Formula, Symmetry, Case, Method, Result
Mg2V2O7, P-1, -, r2SCAN, shortest V–O bond length 1.63 angstrom; shortest Mg–O bond length 1.99 angstrom
Cu(OH)F, P21/c, "(100) surface, terminated by H over F", r²SCAN+rVV10, direction-averaged surface stress (tensile positive) 0.1 N/m
GaP0.625As0.375, P63mc, random alloy, HSE06, calculated energy band gap 1.9 eV
wolframite InTaO4, -, "titanium substituting for tantalum, optimal growth conditions for forming the defect", r²SCAN with HSE06 band edges, E_form (EF at midgap) 0.29 eV